Calculated properties

Crystal, Space group, Case, Theory, Result
Zr4C2NO, #166, -, WC, D(E) averaged from about 0.2 eV below to about 0.2 eV above EF 0.338 states/eV per atom
NiAs-type ScTe, P63/mmc, -1.5% biaxial strain in the (10-10) plane, LAK, D(E) averaged from about 0.2 eV below to about 0.2 eV above EF 0.794 states/eV per atom; E_strain 4.751 meV atom⁻¹; mean in-plane stress σ∥ (positive = tensile) -1.594 GPa
CsNaLiNiO2, #119, -, DFT-PBEsol, D(E) averaged from about 0.2 eV below to about 0.2 eV above EF 0.768 states/eV per atom; spin polarisation in the vicinity of the Fermi level -100 %; maximum local spin moment 0.751 μ_B
Co3Pd, P-6m2, on the lattice of Co3Ni, WC, D(E) averaged from about 0.2 eV below to about 0.2 eV above EF 0.869 states/eV per atom; mean magnitude of the group velocity on the Fermi surface 3.352 10⁵ m/s; spin polarisation in the vicinity of the Fermi level -59.07 %; maximum local spin moment 1.627 μ_B
MnPt7, #139, "+1.5% uniaxial deformation along [110], cell otherwise fixed", DFT-PBEsol, "D(E) averaged from about 0.2 eV below to about 0.2 eV above EF 1.152 states/eV per atom; spin polarisation in the vicinity of the Fermi level 22.28 %; maximum local spin moment 3.672 μ_B; E_strain 3.810 meV atom⁻¹; σ (uniaxial, tension positive) 5.559 GPa"
MoRuCo, #38, -0.5% equibiaxial strain in (001), MGGAC, D(E) averaged from about 0.2 eV below to about 0.2 eV above EF 0.883 states/eV per atom
Ir8Ni, #139, -, OFR2, D(E) averaged from about 0.2 eV below to about 0.2 eV above EF 1.122 states/eV per atom
ScNiGa, #189, at the lattice parameters of ScPdGa, BEEF-vdW, D(E) averaged from about 0.2 eV below to about 0.2 eV above EF 0.784 states/eV per atom